DFT results

r²SCAN predicts that LaNi2PN [Cmcm] has a plasma frequency ωp of 3.28 eV, a Fermi-surface rms average of vF of 3.01 ×10⁵ m/s, an interconnect figure of merit ρλ of 14.8 ×10⁻¹⁶ Ω m², a plasma frequency along the direction where it is lowest of 3.02 eV, a largest principal value of ωp of 3.50 eV and a ρλ product along the best axis of 12.8 ×10⁻¹⁶ Ω m².
r²SCAN predicts that rhombohedral CaCo12B6 [R-3m, rhombohedral] has a plasma frequency ωp of 2.64 eV, a Fermi-surface rms average of vF of 2.28 ×10⁵ m/s, an interconnect figure of merit ρλ of 20.3 ×10⁻¹⁶ Ω m², a plasma frequency along the direction where it is lowest of 2.16 eV, a largest principal value of ωp of 2.85 eV and a ρλ product along the best axis of 18.4 ×10⁻¹⁶ Ω m².
r²SCAN gives tetragonal HfTa2Mo3 [P4/mmm, tetragonal] a plasma frequency ωp of 6.83 eV, a Fermi-surface rms average of vF of 5.41 ×10⁵ m/s, an interconnect figure of merit ρλ of 6.39 ×10⁻¹⁶ Ω m², a plasma frequency along the direction where it is lowest of 5.51 eV, a largest principal value of ωp of 7.40 eV and a ρλ product along the best axis of 5.44 ×10⁻¹⁶ Ω m².
r²SCAN predicts that rhombohedral LaY2Ni9 [R-3m, rhombohedral] has a plasma frequency ωp of 2.50 eV, a Fermi-surface rms average of vF of 2.08 ×10⁵ m/s, an interconnect figure of merit ρλ of 19.2 ×10⁻¹⁶ Ω m², a plasma frequency along the direction where it is lowest of 2.50 eV, a largest principal value of ωp of 2.50 eV and a ρλ product along the best axis of 19.1 ×10⁻¹⁶ Ω m².
r²SCAN predicts that La2Pt2Zn3 [C2/m] has a plasma frequency ωp of 3.76 eV, a Fermi-surface rms average of vF of 5.10 ×10⁵ m/s, an interconnect figure of merit ρλ of 19.0 ×10⁻¹⁶ Ω m², a plasma frequency along the direction where it is lowest of 2.66 eV, a largest principal value of ωp of 4.29 eV and a ρλ product along the best axis of 15.4 ×10⁻¹⁶ Ω m².
r²SCAN predicts that orthorhombic Sr2IrPdAl4 [Amm2, orthorhombic] has a plasma frequency ωp of 3.87 eV, a Fermi-surface rms average of vF of 5.29 ×10⁵ m/s, an interconnect figure of merit ρλ of 18.6 ×10⁻¹⁶ Ω m², a plasma frequency along the direction where it is lowest of 2.90 eV, a largest principal value of ωp of 4.60 eV and a ρλ product along the best axis of 14.0 ×10⁻¹⁶ Ω m².
r²SCAN gives orthorhombic YPt2Zn [Pnma, orthorhombic] a plasma frequency ωp of 3.75 eV, a Fermi-surface rms average of vF of 4.52 ×10⁵ m/s, an interconnect figure of merit ρλ of 18.0 ×10⁻¹⁶ Ω m², a plasma frequency along the direction where it is lowest of 3.05 eV, a largest principal value of ωp of 4.83 eV and a ρλ product along the best axis of 11.7 ×10⁻¹⁶ Ω m².
r²SCAN predicts that Ti6In2S [P-62m] has a plasma frequency ωp of 1.93 eV, a Fermi-surface rms average of vF of 2.01 ×10⁵ m/s, an interconnect figure of merit ρλ of 29.2 ×10⁻¹⁶ Ω m², a plasma frequency along the direction where it is lowest of 1.41 eV, a largest principal value of ωp of 2.68 eV and a ρλ product along the best axis of 16.0 ×10⁻¹⁶ Ω m².
r²SCAN gives orthorhombic TiBiSb [Fmmm, orthorhombic] a plasma frequency ωp of 1.87 eV, a Fermi-surface rms average of vF of 3.28 ×10⁵ m/s, an interconnect figure of merit ρλ of 49.8 ×10⁻¹⁶ Ω m², a plasma frequency along the direction where it is lowest of 1.70 eV, a largest principal value of ωp of 2.12 eV and a ρλ product along the best axis of 40.7 ×10⁻¹⁶ Ω m².
r²SCAN predicts that orthorhombic Ba2Ag5In4 [Fmmm, orthorhombic] has a plasma frequency ωp of 3.44 eV, a Fermi-surface rms average of vF of 5.38 ×10⁵ m/s, an interconnect figure of merit ρλ of 24.1 ×10⁻¹⁶ Ω m², a plasma frequency along the direction where it is lowest of 3.28 eV, a largest principal value of ωp of 3.62 eV and a ρλ product along the best axis of 23.0 ×10⁻¹⁶ Ω m².
r²SCAN predicts that YNiAl5 [P4/mmm] has a plasma frequency ωp of 5.15 eV, a Fermi-surface rms average of vF of 7.81 ×10⁵ m/s, an interconnect figure of merit ρλ of 15.4 ×10⁻¹⁶ Ω m², a plasma frequency along the direction where it is lowest of 3.46 eV, a largest principal value of ωp of 5.81 eV and a ρλ product along the best axis of 12.4 ×10⁻¹⁶ Ω m².
r²SCAN predicts that monoclinic Tb5S7 [C2/m, monoclinic] has a plasma frequency ωp of 2.19 eV, a Fermi-surface rms average of vF of 6.15 ×10⁵ m/s, an interconnect figure of merit ρλ of 64.6 ×10⁻¹⁶ Ω m², a plasma frequency along the direction where it is lowest of 0.97 eV, a largest principal value of ωp of 3.33 eV and a ρλ product along the best axis of 28.8 ×10⁻¹⁶ Ω m².